Compound, Space group, Case, Theory, Result
V2N, I41/amd, "(110) surface, 5.6 Å film", PBEsol, calculated bandgap 0.00 eV
Rb2TeBr5Cl, I4mm, -, LDA, V/N 30.7 A^3/atom